First-principles data

Q: What does DFT-r2SCAN give for PtMn (space group Pm-3m, no. 221) (remark: not the ground state)?
A: The mass density is 13.79 g/cc, the mean NN distance is 2.694 Å, the a-axis lattice constant is 3.111 Å and the average of the 8 shortest interatomic distances from the Pt site is 2.694 Å.

Task: estimate the DFT-r2SCAN result for ordered Cd0.25Zn0.75O (space group Amm2, no. 38).
Answer: mass density 5.721 g/cc, mean NN distance 1.986 Å, a-axis lattice constant 3.316 Å, unit-cell parameter b 7.860 Å, c 8.296 Å and average of the 4 shortest interatomic distances from the Cd site 2.176 Å

Task: estimate the DFT-r2SCAN result for Fe2Al (space group I4/mcm).
Answer: mass density 5.898 g/cc, mean NN distance 2.389 Å, a-axis lattice constant 5.613 Å, c 4.956 Å and average of the 10 shortest interatomic distances from the Al site 2.477 Å

Q: What does DFT-r2SCAN give for TaWSi2C4 (space group P3m1)?
A: The mass density is 8.214 g/cc, the mean NN distance is 1.943 Å, the a-axis lattice constant is 3.150 Å, the c is 11.03 Å and the average of the 4 shortest interatomic distances from the Ta site is 2.055 Å.

Q: What does r2SCAN+D3(BJ) give for Au2CS3 (space group P21/m)?
A: The mass density is 6.794 g/cc, the mean NN distance is 1.905 Å, the a-axis lattice constant is 3.730 Å, the unit-cell parameter b is 10.75 Å, the c is 6.138 Å and the β angle of the conventional unit cell is 94.15 °.

Q: What does DFT-r2SCAN give for CdHg4SeS2Te2 (space group Cm)?
A: The mass density is 7.227 g/cc, the mean NN distance is 2.626 Å, the a-axis lattice constant is 14.65 Å, the unit-cell parameter b is 4.424 Å, the c is 10.78 Å and the β angle of the conventional unit cell is 120.2 °.

Q: What does DFT-r2SCAN give for BaAg2SiTe2SSe (space group Cm)?
A: The mass density is 5.442 g/cc, the mean NN distance is 2.553 Å, the a-axis lattice constant is 8.550 Å, the unit-cell parameter b is 10.69 Å, the c is 6.538 Å and the β angle of the conventional unit cell is 130.3 °.

Task: estimate the DFT-r2SCAN result for Hf2VRu (space group P4/mmm, no. 123) (remark: not the ground state).
Answer: mass density 11.95 g/cc, mean NN distance 2.832 Å, a-axis lattice constant 3.286 Å, c 6.548 Å and average of the 8 shortest interatomic distances from the V site 2.863 Å

Task: estimate the DFT-r2SCAN result for K2MgSnS4 (space group I-42m).
Answer: mass density 2.888 g/cc, mean NN distance 2.645 Å, a-axis lattice constant 7.810 Å, c 6.589 Å and average of the 4 shortest interatomic distances from the Sn site 2.414 Å

Task: estimate the DFT-HSE06 result for Rb2HfCl4Br2 (space group I4/m, no. 87).
Answer: mass density 3.587 g/cc, mean NN distance 2.716 Å, a-axis lattice constant 7.444 Å, c 10.88 Å and average of the 6 shortest interatomic distances from the Hf site 2.511 Å

Q: What does DFT-r2SCAN give for AlInSSe2 (space group Cc, no. 9)?
A: The mass density is 4.144 g/cc, the mean NN distance is 2.327 Å, the a-axis lattice constant is 6.916 Å, the unit-cell parameter b is 11.85 Å, the c is 6.902 Å and the β angle of the conventional unit cell is 110.0 °.

Task: estimate the DFT-r2SCAN result for IrPTe (space group P213, no. 198).
Answer: mass density 10.45 g/cc, mean NN distance 2.451 Å, a-axis lattice constant 6.064 Å and average of the 4 shortest interatomic distances from the P site 2.444 Å

Q: What does DFT-r2SCAN give for TaNbMoPd (space group F-43m, no. 216)?
A: The mass density is 11.89 g/cc, the mean NN distance is 2.785 Å, the a-axis lattice constant is 6.431 Å and the average of the 8 shortest interatomic distances from the Pd site is 2.785 Å.

Task: estimate the DFT-r2SCAN result for LiGeP (space group P3m1, no. 156).
Answer: mass density 3.226 g/cc, mean NN distance 2.488 Å, a-axis lattice constant 3.564 Å, c 5.173 Å and average of the 6 shortest interatomic distances from the Li site 2.863 Å

Q: What does DFT-r2SCAN give for CdSnBiSb (space group I212121, no. 24)?
A: The mass density is 6.386 g/cc, the mean NN distance is 2.852 Å, the a-axis lattice constant is 6.584 Å, the unit-cell parameter b is 6.718 Å, the c is 13.21 Å and the average of the 4 shortest interatomic distances from the Bi site is 2.916 Å.

Task: estimate the DFT-r2SCAN result for Lu3LiAl2 (space group P4/mmm, no. 123).
Answer: mass density 7.330 g/cc, mean NN distance 3.036 Å, a-axis lattice constant 3.475 Å, c 10.99 Å and mean radius of the first coordination shell around the lutetium site 3.189 Å